{"compound": "aqueous cleavage of the Si-O bond of Si(CH2CH2CF3)(CH3)2-OSiH3 (a cluster model of a silylated oxide or low-k film) by water", "system": "associative mechanism, in pure water, 3 extra water molecules treated explicitly", "method": "LC-ωPBE-D3(BJ)/SMD//B3LYP-D4", "remark": "this method missed its lab check; the change with temperature is unreliable", "log10 of the Eyring rate constant per bond (s⁻¹) in pure water at 80 °C": -11.1, "log10 of the Eyring rate constant per bond (s⁻¹) in pure water at 160 °C": -8.4}
{"compound": "the aqueous cleavage of the Al-N bond of AlCl2(H2O)-NHAl(OH)2(H2O) (a cluster model of AlN) by H3PO4", "system": "3 further explicit waters, etchant at 1 mol/L, a path on which the metal first binds the new group", "method": "r²SCAN-D4/SMD//B3LYP-D4", "remark": "this method missed its lab check; the change with temperature is unreliable; the metal has fewer neighbors than in many solids, so may react far more easily than its film; the metal may hold too few waters; ωB97M-V's barriers on metals are below measured ones; forms with a further bridge, which can be much lower, were left out", "per-bond log10 TST rate (rate in s⁻¹) for 1 M etchant at T = 80 °C": 5.3, "per-bond log10 TST rate (rate in s⁻¹) for 1 M etchant at T = 160 °C": 6.8}
{"compound": "the aqueous cleavage of the Si-H bond of SiH(SiH3)2-H (a cluster model of silicon) by OH⁻ with N(CH3)4⁺", "system": "3 further explicit waters, etchant at 1 mol/L, its parts already together, associative path", "method": "LC-ωPBE-D3(BJ)/SMD//B3LYP-D4", "remark": "this method missed its lab check; the change with temperature is unreliable; rough, as its top isn't a saddle", "decadic logarithm of the Eyring–Polanyi rate per bond in s⁻¹ at 80 °C with the pre-formed etchant complex at 1 mol dm⁻³": 0.5}
{"compound": "the aqueous oxidation of the Si-Sn bond of SiH3-SnH3 (a cluster model of SiGeSn) by peracetic acid", "system": "3 further explicit waters, etchant at 1 mol/L, multistep oxidation", "method": "PBE0-D3(BJ)/SMD//B3LYP-D4", "remark": "this method missed its lab check; the change with temperature is unreliable", "per-bond log10 TST rate (rate in s⁻¹) for 1 M etchant at T = 80 °C": -2.5}
{"compound": "wet-etch step in which water cleaves the Ti-O bond of TiF3-OSi(OH)3 (cluster model of Ti silicate)", "system": "3 extra explicit H2O, pure water, hydrolysis reaction", "method": "ωB97M-V/C-PCM//B3LYP-D4", "remark": "this method missed its lab check; the change with temperature is unreliable; rough, as its top isn't a saddle; the metal has fewer neighbors than in many solids, so may react far more easily than its film; the metal may hold too few waters; ωB97M-V's barriers on metals are below measured ones; forms with a further bridge, which can be much lower, were left out", "log10 of the Eyring rate constant per bond (s⁻¹) in pure water at 80 °C": 5.0, "log10 of the Eyring rate constant per bond (s⁻¹) in pure water at 160 °C": 6.6}
{"compound": "Si-C scission of SiF3-CF3 by F⁻ in water, modelling a low-k film before or after plasma exposure", "system": "3 additional explicit H₂O, etchant at 1 mol L⁻¹, associative reaction path", "method": "LC-ωPBE-D3(BJ)/SMD//B3LYP-D4", "remark": "this method missed its lab check; the change with temperature is unreliable", "per-bond log10 TST rate (rate in s⁻¹) for 1 M etchant at T = 80 °C": -5.3}
{"compound": "the aqueous cleavage of the Ti-O bond of Ti(OH)3-OSi(OH)3 (a cluster model of a silicate of Ti) by H2O2 (keeping its O-O bond)", "system": "3 further explicit waters, etchant at 1 mol/L, a path on which the metal first binds the new group", "method": "ωB97M-V/SMD//B3LYP-D4", "remark": "this method missed its lab check; the metal has fewer neighbors than in many solids, so may react far more easily than its film; the metal may hold too few waters; ωB97M-V's barriers on metals are below measured ones; forms with a further bridge, which can be much lower, were left out", "per-bond log10 TST rate (rate in s⁻¹) for 1 M etchant at T = 25 °C": 5.5}
{"compound": "Ga–O scission by HF(aq) in a cluster model of In, Ga, Zn or Sn oxide such as IGZO or ITO (Ga(OH)2(H2O)–OSn(OH)3)", "system": "pathway with the entering group first bound to the metal, at 1 M etchant with 3 more explicit waters", "method": "r²SCAN-D4/SMD//B3LYP-D4", "remark": "this method missed its lab check; the change with temperature is unreliable; the metal has fewer neighbors than in many solids, so may react far more easily than its film; the metal may hold too few waters; ωB97M-V's barriers on metals are below measured ones; forms with a further bridge, which can be much lower, were left out", "per-bond log10 TST rate (rate in s⁻¹) for 1 M etchant at T = 80 °C": 8.0}
{"compound": "aqueous cleavage of the Zn-O bond of Zn(OH)(H2O)2-OZn(OH)(H2O)2 (a cluster model of an oxide of In, Ga, Zn or Sn, such as IGZO or ITO) by HO2⁻ (keeping its O-O bond)", "system": "pathway with the entering group first bound to the metal, at 1 M etchant with 3 more explicit waters", "method": "ωB97M-V/C-PCM//B3LYP-D4", "remark": "this method missed its lab check; the change with temperature is unreliable; the metal has fewer neighbors than in many solids, so may react far more easily than its film; the metal may hold too few waters; ωB97M-V's barriers on metals are below measured ones; forms with a further bridge, which can be much lower, were left out", "per-bond log10 TST rate (rate in s⁻¹) for 1 M etchant at T = 80 °C": 7.2}
{"compound": "the aqueous oxidation of the Si-Ge bond of SiF3-Ge(SiH3)3 (a cluster model of SiGe) by HO2⁻", "system": "3 further explicit waters, etchant at 1 mol/L, multistep oxidation", "method": "r²SCAN-D4/SMD//B3LYP-D4", "remark": "this method missed its lab check; the change with temperature is unreliable; ωB97M-V's barriers for Ge and SiGe are far above those from measured etch rates", "per-bond log10 TST rate (rate in s⁻¹) for 1 M etchant at T = 80 °C": 8.8}
{"compound": "Si–Si scission by NH2O⁻(aq) at SiH-Si in a Si(111) cluster model (corner site, H-terminated Si10 cage)", "system": "3 additional explicit H₂O, etchant at 1 mol L⁻¹, associative reaction path", "method": "ωB97M-V/C-PCM//B3LYP-D4", "remark": "this method missed its lab check; the change with temperature is unreliable", "per-bond log10 TST rate (rate in s⁻¹) for 1 M etchant at T = 80 °C": 1.5}
{"compound": "the aqueous cleavage of the Ge-O bond of Ge(SiH3)3-OH (a cluster model of SiGe) by HF with H3O⁺", "system": "3 further explicit waters, etchant at 1 mol/L, its parts already together, associative path", "method": "LC-ωPBE-D3(BJ)/SMD//B3LYP-D4", "remark": "this method missed its lab check; the change with temperature is unreliable; rough, as its top isn't a saddle", "decadic logarithm of the Eyring–Polanyi rate per bond in s⁻¹ at 80 °C with the pre-formed etchant complex at 1 mol dm⁻³": 6.7}
{"compound": "F⁻-induced Ge–H bond scission in the SiGe model cluster GeH2(SiH3)–H in water", "system": "explicit solvation by 3 extra waters, 1 molar etchant, direct channel, not via an adduct", "method": "LC-ωPBE-D3(BJ)/SMD//B3LYP-D4", "remark": "this method missed its lab check; the change with temperature is unreliable; ωB97M-V's barriers for Ge and SiGe are far above those from measured etch rates", "per-bond log10 TST rate (rate in s⁻¹) for 1 M etchant at T = 80 °C": -14.3}
{"compound": "aqueous cleavage of the Sn-O bond of Sn(OH)3-OSn(OH)2CH3 (a cluster model of a tin-oxo resist) by acid hydrolysis with H3O⁺", "system": "explicit solvation by 3 extra waters, 1 molar etchant, hydrolytic mechanism", "method": "ωB97M-V/C-PCM//B3LYP-D4", "remark": "this method missed its lab check; the change with temperature is unreliable; the metal has fewer neighbors than in many solids, so may react far more easily than its film; the metal may hold too few waters; ωB97M-V's barriers on metals are below measured ones; forms with a further bridge, which can be much lower, were left out", "per-bond log10 TST rate (rate in s⁻¹) for 1 M etchant at T = 80 °C": 6.8, "per-bond log10 TST rate (rate in s⁻¹) for 1 M etchant at T = 160 °C": 7.7}
{"compound": "aqueous-phase reaction of HF with SiH(SiH3)2-SiH3 (Si cluster model) that breaks the Si-Si bond", "system": "4 additional explicit H₂O, etchant at 1 mol L⁻¹, associative reaction path", "method": "DLPNO-CCSD(T)/CBS//B3LYP-D4 plus ωB97M-V/SMD solvation", "remark": "this method missed its lab check; the change with temperature is unreliable", "per-bond log10 TST rate (rate in s⁻¹) for 1 M etchant at T = 80 °C": -8.6}
{"compound": "HF2⁻-induced cleavage of the Si-C bond of Si(OH)3-CF3 in water (cluster model of an as-deposited or plasma-treated low-k film)", "system": "3 additional explicit H₂O, etchant at 1 mol L⁻¹, associative reaction path", "method": "ωB97M-V/C-PCM//B3LYP-D4", "remark": "this method missed its lab check; the change with temperature is unreliable", "per-bond log10 TST rate (rate in s⁻¹) for 1 M etchant at T = 80 °C": 3.6}